Computed values

With DFT (PBEsol), we obtain for the (10-10) surface plane of NiAs-type PtSn (P6<sub>3</sub>/mmc, No. 194) (3.6 Å slab) a surface energy of 1.09 J/m2.
Calculations on a neutral vacancy on the vanadium sublattice (v<sub>V</sub>) in scheelite-type lutetium orthovanadate (24-atom supercell) with AM05 yield a net spin magnetic moment per cell of 5 μ_B and a maximum spin magnetic moment on a single atom of 0.897 μ_B.
Calculations on a 2D sheet of MoWS<sub>2</sub>Se<sub>2</sub> with revPBE (remark: doubtful: it includes the strain energy of another functional's geometry) yield a mixing enthalpy ΔH<sub>mix</sub> with respect to WSSe and MoSSe in the same 2D structure of -2.171 meV per atom.
With DFT (PBE), we obtain for a neutral C vacancy in PbGeCSi (R3m) (28-atom cell, from the pure elements) a formation enthalpy of -1.13 eV.
Calculations on In on the Sn site (In<sub>Sn</sub>) in rhombohedral cadmium tin arsenide (R-3m, No. 166) (substituted fraction x = 1/7) with optB88-vdW (remark: doubtful: it includes the strain energy of another functional's geometry) yield a substitution energy E<sub>sub</sub> of -0.04 eV.
With DFT (PBEsol), we obtain for the (100) surface plane of C54 titanium digermanide (Fddd, No. 70) (3.8 Å slab) a mean distance to the closest neighbouring atom of 2.522 Å, an extent of the slab's atomic coordinates along the surface normal of 2.395 Å and a min. internuclear distance of 2.446 Å.
Calculations on the (110) surface plane of orthorhombic Li<sub>3</sub>PS<sub>2</sub>Se<sub>2</sub> (Fmm2, No. 42) (14.4 Å slab) with HSE06@PBE (remark: doubtful: the step to a band edge, which was taken from another method's bands, may not hold here) yield an ionisation energy of 6.64 eV.
Calculations on the (11-20) surface of CsK3Cl4 (R-3m) (6.9 Å film) with DFT (PBE) yield an E<sub>vac</sub> − E<sub>CBM</sub> of 1.52 eV.